NbTa3CN3 (space group P3m1)
functional: PET-OMat-S (machine-learned potential)
lowest zone-centre optic mode frequency (negative when imaginary): 90.99 1/cm

SrCaAu2Ga2 (space group P-3m1), +1.5% uniaxial strain along [1-100]
functional: HISS
theoretical electronic band gap: 0.00 eV